DFT-r2SCAN run on Cs₂P₄O₁₁ in P1 finished: net magnetization = 0.0 μ_B/atom
DFT-r2SCAN run on Cs₂AuICl₆ in C2/m finished: net magnetization = 0.0 μ_B/atom
DFT-r2SCAN run on LiGaO2 in Fd-3m finished: net magnetization = 0.0 μ_B/atom
DFT-r2SCAN run on Mg₃CuAu₂In₃ in P6̄2m finished: net magnetization = 0.0 μ_B/atom
r2SCAN+rVV10 run on CsMgBi in P4/nmm finished: net magnetization = 0.0 μ_B/atom
r2SCAN+U run on CaPtO₃ in R3̄ finished: net magnetization = 0.0 μ_B/atom
DFT-r2SCAN run on Sr₄CaPtTl₂ in Fmmm finished: net magnetization = 0.0 μ_B/atom
DFT-r2SCAN run on LiAlO2 in P41212 finished: net magnetization = 0.0 μ_B/atom
r2SCAN+rVV10 run on HfPtGe in Pnma finished: net magnetization = 0.0 μ_B/atom
DFT-PBE run on LiScSn in P6₃/mmc finished: net magnetization = 0.0 μ_B/atom
DFT-r2SCAN run on NaPt₂Se₃ in R3̄m finished: net magnetization = 0.0 μ_B/atom
r2SCAN+U run on LiMn2O2F3 in Cmcm finished: net magnetization = 0.0 μ_B/atom
r2SCAN+rVV10 run on LaOI2 in C2/m finished: net magnetization = 0.0 μ_B/atom
DFT-r2SCAN run on Mg₃Au₂Hg in P4/mmm finished: net magnetization = 0.0 μ_B/atom
DFT-r2SCAN run on Sc₂PtSi₂ in C2/m finished: net magnetization = 0.1 μ_B/atom
DFT-PBE run on EuAgP in P6₃/mmc finished: net magnetization = 2.3 μ_B/atom
r2SCAN+rVV10 run on AlMoCl6 in P2/c finished: net magnetization = 0.0 μ_B/atom
LAK run on KZnP in P6₃/mmc finished: net magnetization = 0.0 μ_B/atom
DFT-r2SCAN run on BaIn₂Te₄ in Cccm finished: net magnetization = 0.0 μ_B/atom
DFT-r2SCAN run on Os3Al4Si in P4/mmm finished: net magnetization = 0.0 μ_B/atom
r2SCAN+U run on Mn₅O₈ in C2/m finished: net magnetization = 0.7 μ_B/atom
DFT-HSE06 run on Li₄Fe₃MoO₈ in R3m finished: net magnetization = 0.8 μ_B/atom
DFT-r2SCAN run on TiRhIr in Pnma finished: net magnetization = 0.0 μ_B/atom
DFT-PBEsol run on SrPd₂Si₂ in I4/mmm finished: net magnetization = 0.0 μ_B/atom
DFT-r2SCAN run on RbCo₄O₈ in P6₃/mmc (remark: the magnetic order is undecided) finished: net magnetization = 0.1 μ_B/atom
r2SCAN+rVV10 run on Ca₂SbSeI₅ in C2/m finished: net magnetization = 0.0 μ_B/atom
r2SCAN+rVV10 run on LiSrAs in P6̄2m finished: net magnetization = 0.0 μ_B/atom
DFT-HSE06 run on rubidium hexafluoroarsenate in R3̄ finished: net magnetization = 0.0 μ_B/atom
DFT-PBE run on YScAs in I4/mmm finished: net magnetization = 0.2 μ_B/atom
DFT-r2SCAN run on titanium nitride fluoride in I4₁md finished: net magnetization = 0.0 μ_B/atom
DFT-r2SCAN run on Zr2Mn3Co3Ir2 in R-3m finished: net magnetization = 1.5 μ_B/atom
DFT-r2SCAN run on Mg₂Cd₂SeS₃ in P4̄m2 finished: net magnetization = 0.0 μ_B/atom